Simulation summary

AlB3N3As (Pm, monoclinic), neutral N vacancy defect (site 2 of 3), 32-atom cell by r²SCAN+rVV10 -> DOS near EF (about ±0.4 eV) 0.091 states/eV per atom